First-principles data

| formula | space group | system | functional | remark | result |
|---|---|---|---|---|---|
| bare GaAs(110) | - | C atom (bonded to H, N and C; one of 2 alike) of intact adsorbed pyridine, coverage 0.74 per nm² | HSE06 ΔSCF on r2SCAN+rVV10 geometries | not checked against measurements; less sure, as electrons probably drifted into a level that the hole pulls down | core-level C 1s binding-energy shift (relative to C bonded to H, N and C in gaseous pyridine) -0.28 eV |
| monoclinic HfO<sub>2</sub> | P2<sub>1</sub>/c, monoclinic | complex formed by substitutional C on the O site and interstitial H (C<sub>O</sub>–H<sub>i</sub>), charge state -1, 4-fold coordinated O site, C1 symmetry | HSE06 at r2SCAN's lattice | - | bond length C-H (at the defect) 1.107 Å |